Calculated properties

We ran PET-OMAD-S+D3(BJ) (machine-learned potential) on WMoS4 (space group P-6m2) (remark: without LO-TO splitting) and found that its ω_max(Γ) is 468 1/cm.
When Hg2SeTe (space group P3m1) is calculated with PBE (remark: doubtful), the G_H is 11.77 GPa, the VRH Young's modulus is 31.91 GPa, the c11 is 52.84 GPa, the c12 is 32.33 GPa, the c13 is 24.01 GPa and the c33 is 65.32 GPa.
We ran vdW-DF-cx on ZrTi3N4Cl4 (space group Cmm2) and found that its volume is 17.5 Å³ per atom.
We ran PET-OMAD-S (machine-learned potential) on MgCu2 Laves phase (biaxially strained by -0.75% in the (111) plane) and found that its strain energy E_s is 0.902 meV per atom and its half-trace of the in-plane stress tensor (compression negative) is -1.408 GPa.